[HSE06 on r2SCAN geometries] gallium zinc oxide (amorphous, 1 Ga per 2 Zn), Zn atom (with a share of the trapped electrons; neighbours O at 1.98, 2.04 and 2.14 Å; nearest metal Ga at 2.43 Å; 1.54 Å from the defect) at an O vacancy holding one H (charge -1; as H on metal; the missing O was bonded to 1 Ga and 2 Zn; nearest metals Zn at 1.5 Å, Ga at 1.6 Å, Zn at 1.9 Å, Ga at 3.2 Å and Zn at 3.2 Å) (remark: such values missed their lab check; a learned potential made the glass; metals trap two of the electrons, and in HSE06 such forms are almost never as stable as charge +1): zinc-67 quadrupolar coupling C_Q = 25.6 MHz, EFG tensor asymmetry = 0.39
[LAK on r2SCAN geometries] In-Ga-Zn oxide (amorphous, 5:1:6 metal atomic ratio), Zn atom (bonded to 4 O; 2.94 Å from the defect) at an O vacancy with one H 2.4 Å away (charge -1; as H on metal; the missing O was bonded to 1 In and 2 Zn; the metals nearest to the vacant site are Zn at 1.5 Å, Zn at 1.6 Å, In at 2.4 Å, Zn at 2.8 Å and Zn at 2.9 Å) (remark: such values missed their lab check; a learned potential made the glass; it may ionize in a larger cell; metals trap two of the electrons, and in HSE06 such forms are almost never as stable as charge +1): zinc-67 quadrupolar coupling C_Q = 24.5 MHz
[LAK on r2SCAN geometries] gallium zinc oxide (amorphous, 2 Ga per 1 Zn), Zn atom (bonded to 4 O; 3.33 Å from the defect) at an O vacancy holding one H (charge -1; as H on metal; the missing O was bonded to 3 Ga; nearest metals Ga at 1.5 Å, Ga at 2.0 Å, Zn at 2.7 Å, Ga at 2.8 Å and Zn at 3.4 Å) (remark: such values missed their lab check; a learned potential made the glass; metals trap two of the electrons): zinc-67 quadrupolar coupling C_Q = 16.6 MHz
[HSE06 on r2SCAN geometries] indium zinc oxide (amorphous, 2 In per 1 Zn), Zn atom (bonded to 5 O at 1.94 to 2.16 Å), defect-free, quenched sample 3 (remark: such values missed their lab check; a learned potential made the glass): zinc-67 quadrupolar coupling C_Q = -18.2 MHz
[r2SCAN meta-GGA] In-Ga-Zn oxide (amorphous, 3:2:1 metal atomic ratio), Zn atom (bonded to 5 O; 3.55 Å from the defect) at interstitial H (charge +1; as a hydroxyl; nearest metals Ga at 2.4 Å, Ga at 2.6 Å, Ga at 2.6 Å, In at 2.6 Å and In at 2.9 Å) (remark: such values missed their lab check; a learned potential made the glass): zinc-67 quadrupolar coupling C_Q = -10.0 MHz, EFG tensor asymmetry = 0.50
[LAK on r2SCAN geometries] In-Ga-Zn oxide (amorphous, 2:1:3 metal atomic ratio), Zn atom (bonded to 5 O; 3.38 Å from the defect) at an O vacancy holding one H (charge +1; as H on metal; the missing O was bonded to 1 In and 2 Zn; nearest metals Zn at 1.8 Å, In at 2.0 Å, Zn at 2.6 Å, Zn at 3.4 Å and Zn at 3.4 Å) (remark: such values missed their lab check; a learned potential made the glass): zinc-67 quadrupolar coupling C_Q = 7.3 MHz
[HSE06 on r2SCAN geometries] gallium zinc oxide (amorphous, 1 Ga per 5 Zn), Zn atom (bonded to 4 O at 1.87 to 2.38 Å), defect-free, quenched sample 7 (remark: such values missed their lab check; a learned potential made the glass): zinc-67 quadrupolar coupling C_Q = 43.1 MHz
[HSE06 on r2SCAN geometries] In-Ga-Zn oxide (amorphous, 2:1:1 metal atomic ratio), Zn atom (bonded to 5 O; to 4 O without the defect; 3.54 Å from the defect) at an O vacancy with one H 2.6 Å away (charge -1; as H on metal; the missing O was bonded to 2 In and 2 Zn; the metals nearest to the vacant site are Zn at 1.6 Å, In at 1.9 Å, In at 2.1 Å, Zn at 2.5 Å and Zn at 3.5 Å) (remark: such values missed their lab check; a learned potential made the glass; metals trap two of the electrons, and in HSE06 such forms are almost never as stable as charge +1): zinc-67 quadrupolar coupling C_Q = 13.2 MHz